First-principles data

When neutral V_Ga (site 5 of 5) in Ga₅InPSb₅ (space group P3m1, #156) (36 atoms per supercell) is calculated with r2SCAN (remark: doubtful: the moment doesn't fit the electron count, so bands are partly filled on this k-mesh), the net spin moment of the cell is 0.769 μB and the largest spin moment on one atom is 0.099 μB.
We ran PBEsol+SOC on a neutral H vacancy in NaCu2H2Se2O10 (space group C2/m) (34-atom cell) and found that its net spin moment of the cell is 0.998 μB, its largest spin moment on one atom is 0.259 μB and its largest orbital moment on one atom, in size is 0.013 μB.
We ran LDA on Cr_Cu in chalcopyrite copper aluminum sulfide (1-in-10 replacement) and found that its net spin moment of the cell is 5 μB and its largest spin moment on one atom is 4.498 μB.
We ran PBEsol on Na_La in fergusonite lanthanum orthoniobate (1-in-4 replacement) and found that its net spin moment of the cell is 1.989 μB and its largest spin moment on one atom is 0.224 μB.